Calculated properties

1. amorphous-phase InGaZnO4, Zn atom (bonded to 4 O; 3.33 Å from the defect) at an O vacancy holding one H (charge -1; as H on metal; the missing O was bonded to 2 In, 1 Ga and 1 Zn; nearest metals In at 1.6 Å, In at 2.0 Å, Zn at 2.2 Å, Ga at 3.3 Å and Ga at 3.4 Å): LAK on r²SCAN geometries (remark: such values missed their lab check; a learned potential made the glass; metals trap two of the electrons, and in HSE06 such forms are almost never as stable as charge +1) ⁶⁷Zn NQCC (C_Q) 19.1 MHz